Computed values

Task: estimate the r²SCAN+rVV10 result for Ca1 O4 Pt3 (211) (Pm3̄n).
Answer: surface energy 1.6 J/m²